[RPBE//rev-vdW-DF2] CH3-precovered (5.4 nm⁻²), Si-terminated CoSi2(111) with adsorbed SiH2CH3, periodic surface cell of 1.12 square nanometres (remark: the same calculation in rev-vdW-DF2 missed its lab check on clean surfaces; the surface itself rearranges): formation energy (against CH4(g), SiH4(g) and H2(g)) = 0.28 eV, change in adsorption energy from the clean surface (positive if weaker) = 0.26 eV
[r²SCAN] hydrogen interstitial (H_i) in the vicinity of the interface between HfO2/SiO2 and Si0.75Ge0.25(001) coherently strained to silicon, 0.6 Å into the amorphous SiO2 from interface 4, the lower (001) face of Si0.75Ge0.25 against SiO2, bonded to 2 Si at charge +1, bonded to 1 Si at charge -1, Fermi level at the VBM of Si0.75Ge0.25, against H2 molecules (remark: one site in one model; not checked against measurements): formation energy (charge 0) = 1.19 eV, formation energy (charge -1) = 1.50 eV
[RPBE//rev-vdW-DF2] SiH3SiH2 adsorbed on a silicon-terminated NiSi2(111) slab precovered with 15.6 nickel atoms per nm², periodic surface cell of 1.15 square nanometres (remark: the same calculation in rev-vdW-DF2 missed its lab check on clean surfaces): formation energy (against SiH4(g) and H2(g)) = -1.46 eV, change in adsorption energy from the clean surface (positive if weaker) = -1.31 eV
[optB88-vdW//rev-vdW-DF2] atomic O adsorbed on Al/Cu-terminated θ-CuAl2(101) (remark: the same calculation in rev-vdW-DF2 missed its lab check): formation energy (against H2O(g) and H2(g)) = -1.88 eV
[r2SCAN+rVV10//rev-vdW-DF2] Ru(Me-amd)2(CO) adsorbed on Al/Ru-terminated RuAl(110), Me-amd: N,N'-dimethylacetamidinate (remark: the same calculation in rev-vdW-DF2 missed its lab check; the slab's lower magnetic state isn't used): formation energy (against Ru(s), CH4(g), NH3(g), H2O(g) and H2(g)) = 8.68 eV
[optB88-vdW//rev-vdW-DF2] CuCp adsorbed on Al/Cu-terminated η2-CuAl(001) (axes b < c < a) (remark: the same calculation in rev-vdW-DF2 missed its lab check): formation energy (against Cu(s), CH4(g) and H2(g)) = 5.23 eV
[HSE] V_O defect in the interface region of Si2N2O on Si(001), 0.3 Å into the amorphous Si2N2O from interface 1, site bonded to 2 Si, E_F at the VBM of Si, vs. O2 molecules (remark: one site in one model; the carrier is trapped on other atoms nearby; not checked against measurements): formation energy (charge +1) = 5.11 eV
[RPBE//rev-vdW-DF2] CH3C(O)2CHC(C)O adsorbed on Rh(100) (remark: the same calculation in rev-vdW-DF2 missed its lab check): formation energy (against CH4(g), H2O(g) and H2(g)) = 8.44 eV
[HISS] interstitial H near the interface of pseudomorphic Si on Si0.75Ge0.25(001), 6.8 Å into the Si from interface 1, bonded to 2 Si at charge +1, bonded to 1 Si at charge -1, Fermi level at the VBM of Si0.75Ge0.25, against H2 molecules (remark: one site in one model; not checked against measurements): formation energy (charge 0) = 1.81 eV, formation energy (charge -1) = 2.54 eV
[HSE] interstitial hydrogen near the SiO2/Si(001) heterointerface, a-SiO2 at 2.7 Å from interface 1, q = +1 with 1 bonded O, q = -1 with 1 bonded Si, Fermi level at E_V(Si), against gas-phase H2 molecules (remark: one site in one model; not checked against measurements): formation energy (charge 0) = 2.47 eV, formation energy (charge -1) = 3.00 eV
[optB88-vdW//rev-vdW-DF2] COOH on chd-precovered Ru(0001) (1.3 chd/nm²), 1.59 nm² cell, chd: 1,3-cyclohexadiene (remark: the same calculation in rev-vdW-DF2 missed its lab check on clean surfaces; the search may have missed a lower arrangement of the layer): formation energy (against H2O(g), CH4(g) and H2(g)) = 0.89 eV
[rev-vdW-DF2] SiH3SiH2SiH2 adsorbed on a silicon-terminated NbSi2(10-12) slab precovered with 16.9 niobium atoms per nm², periodic surface cell of 1.53 square nanometres (remark: this method missed its lab check on clean surfaces; the surface itself rearranges; the layer rearranges into a lower form than its reference; an adsorbed state may be short-lived; the layer is metastable): formation energy (against SiH4(g) and H2(g)) = -3.99 eV
[r²SCAN] Sn replacing In near the interface of an amorphous HfO2 layer on amorphous In3GaZn2O8, 4.0 Å into the amorphous In3GaZn2O8 from interface 2, at a site bonded to 5 O, Fermi level at the VBM of amorphous In3GaZn2O8, against grey Sn and tetragonal In (remark: one site in one model; not checked against measurements): formation energy (charge +1) = -1.15 eV
[RPBE//rev-vdW-DF2] HfBr adsorbed on Hf/N-terminated HfN(100) (remark: the same calculation in rev-vdW-DF2 missed its lab check): formation energy (against Hf(s), HBr(g) and H2(g)) = -0.37 eV
[HSE06 (relaxed in HSE06)] interstitial O2 in amorphous InGaZnO_x (In:Ga:Zn = 2:1:2), next to a void, where at charge 0 it settles as triplet-state O2, both O atoms lacking metal bonds, Fermi level at the bottom of the conduction band, O2 gas as the reference state (remark: a learned potential made the glass; not checked against measurements, and a related check on crystals missed; without dispersion; one site in one model; includes a lasting rearrangement of the glass): formation energy (charge 0) = 1.30 eV
[r²SCAN] Cl interstitial near the amorphous Al2O3/amorphous InGaZnO4 interface, 0.9 Å into the amorphous InGaZnO4 from interface 1, bonded to 1 Ga + 1 Zn at charge +1, bonded to 1 Ga + 1 Zn at charge -1, Fermi level at the VBM of amorphous InGaZnO4, against Cl2 molecules (remark: one site in one model; includes a wider rearrangement of the stack; the defect moves or rebonds away from this site; not converged with the cell's size; not checked against measurements): formation energy (charge -1) = 0.35 eV
[RPBE//rev-vdW-DF2] CH3CH2O* on Ir(111) bearing 2.5 pre-adsorbed N,N′-dimethylacetamidinate (Me-amd) ligands per nm², 1.61 nm² cell, Me-amd: N,N'-dimethylacetamidinate (remark: the same calculation in rev-vdW-DF2 missed its lab check on clean surfaces): formation energy (against CH4(g), H2O(g) and H2(g)) = 2.82 eV
[HISS] H interstitial near the amorphous ZrO2/amorphous Al2O3 interface, z = 4.2 Å into a-ZrO2 (z = 0 at interface 2), nearest bonded atoms 1 O at q = +1 and 2 Zr at q = -2, ε_F = ε_VBM of a-ZrO2, μ set by molecular H2 (remark: one site in one model; the H stays a proton, with its electrons on the stack's own atoms; not checked against measurements): formation energy (charge 0) = 1.64 eV
[r2SCAN+rVV10//rev-vdW-DF2] CHC adsorbed on Ru/Si-terminated CsCl-type RuSi(110) precovered with 9.3 SiCl per nm², periodic surface cell of 0.97 square nanometres (remark: the same calculation in rev-vdW-DF2 missed its lab check on clean surfaces; the surface itself rearranges; the layer rearranges into a lower form than its reference): formation energy (against CH4(g) and H2(g)) = 4.92 eV, change in adsorption energy from the clean surface (positive if weaker) = 1.39 eV
[r²SCAN] missing In atom near the Al2O3/InP(001) interface, In-terminated on the InP side, 1.2 Å into the InP from interface 1, the upper cation-terminated (001) face of InP against Al2O3, at a site bonded to 2 O + 2 P, Fermi level at the VBM of InP, against tetragonal In (remark: one site in one model; includes a wider rearrangement of the stack; not converged with the cell's size; not checked against measurements): formation energy (charge +1) = 1.57 eV
[HISS] chlorine interstitial (Cl_i) in amorphous In-Ga oxide with In:Ga = 1:5, site where it sits as a chloride ion in charge state -1, Cl bonded to In at 2.52 Å and Ga at 2.66 Å, E_F at the CBM, relative to ½Cl2 (remark: a learned potential made the glass; not checked against measurements; one site in one model; includes a lasting rearrangement of the glass): formation energy (charge -1) = -1.83 eV
[HSE] Si vacancy near the interface of SiO2 on the (1-100) face of 4H-SiC, 1.0 Å into the 4H-SiC from interface 1, at a site bonded to 3 C + 1 O, Fermi level at the VBM of 4H-SiC, against Si (remark: one site in one model; includes a wider rearrangement of the stack; its rebonding leaves an atom further out short of a bond; not checked against measurements): formation energy (charge -4) = 18.99 eV
[r²SCAN] O interstitial near the amorphous La2O3/amorphous SiO2 interface, 4.4 Å into the amorphous La2O3 from interface 1, bonded to 2 La + 1 Si at charge +2, bonded to 2 La + 1 Si at charge -2, Fermi level at the VBM of amorphous La2O3, against O2 molecules (remark: one site in one model; the defect moves or rebonds away from this site; not checked against measurements): formation energy (charge 0) = -0.38 eV
[HISS] interstitial oxygen near the Al2O3/Si(001) heterointerface, 5.2 Å into the amorphous Al2O3 from interface 2, the lower (001) face of Si against Al2O3, bonded to 2 Al + 1 O at charge 0, bonded to 3 Al at charge -2, Fermi level at the VBM of Si, against O2 molecules (remark: one site in one model; not checked against measurements): formation energy (charge 0) = 0.29 eV
[HISS] H interstitial near the amorphous HfO2/amorphous SiO2 interface, z = 4.0 Å into a-HfO2 (z = 0 at interface 1), nearest bonded atoms 1 O at q = +2 and 3 Hf at q = -1, ε_F = ε_VBM of a-HfO2, μ set by molecular H2 (remark: one site in one model; not checked against measurements): formation energy (charge +1) = -3.77 eV
[r2SCAN+rVV10//rev-vdW-DF2] CH2OH adsorbed on PF3-precovered Mo(110) with 3.6 PF3 per nm², periodic surface cell of 1.12 square nanometres (remark: the same calculation in rev-vdW-DF2 missed its lab check on clean surfaces): formation energy (against CH4(g), H2O(g) and H2(g)) = 0.32 eV, change in adsorption energy from the clean surface (positive if weaker) = -0.14 eV
[optB88-vdW//rev-vdW-DF2] Zr(cyclo[C(CH2)CHCHCHCH])(MeCp) adsorbed on Si-terminated ZrSi2(021) (axes c < a < b) (remark: the same calculation in rev-vdW-DF2 missed its lab check): formation energy (against Zr(s), CH4(g) and H2(g)) = 9.00 eV
[r2SCAN+rVV10//rev-vdW-DF2] Hf(CH2)(CH3)Cp2 adsorbed on Si-terminated HfSi(210) (axes b < c < a) (remark: the same calculation in rev-vdW-DF2 missed its lab check): formation energy (against Hf(s), CH4(g) and H2(g)) = 10.67 eV
[DD-PBE0] one Cl atom replacing one O atom in amorphous In-Ga-Zn oxide (In:Ga:Zn atomic ratio 5:1:6), O site originally coordinated by three Zn (1.94, 1.97, 2.03 Å) and one In (2.10 Å), E_F at the CBM, referenced to ½Cl2 and ½O2 (remark: a learned potential made the glass; not checked against measurements; one site in one model; includes a lasting rearrangement of the glass): formation energy (charge +1) = 1.50 eV
[HSE] N replacing O near the interface of an amorphous Al2O3 layer on amorphous InGaZn4O7, 2.3 Å into the amorphous Al2O3 from interface 1, at a site bonded to 4 Al, Fermi level at the VBM of amorphous InGaZn4O7, against N2 molecules and O2 molecules (remark: one site in one model; includes a wider rearrangement of the stack; not converged with the cell's size; not checked against measurements): formation energy (charge +5) = -2.35 eV, formation energy (charge +4) = -1.92 eV, formation energy (charge +3) = -0.05 eV
[r²SCAN] self-trapped holes (a peroxide at charge +2) in amorphous In-Ga-Zn oxide (In:Ga:Zn = 2:3:1), VBM O site, atoms within a few Å, initially threefold coordinated by Ga (1.86 Å), Zn (1.88 Å), In (2.06 Å), E_F = CBM, reference: perfect film (remark: a learned potential made the glass; not checked against measurements, and a related check on crystals missed; one site in one model; the holes would rather be in the valence band): formation energy (charge +2) = 3.17 eV
[RPBE//rev-vdW-DF2] Al(EtCp)(CH3) adsorbed on Al-terminated Ni2Al3(10-11) (remark: the same calculation in rev-vdW-DF2 missed its lab check; an adsorbate's ring lies on the surface, and has nearly left its metal): formation energy (against Al(s), CH4(g) and H2(g)) = 8.49 eV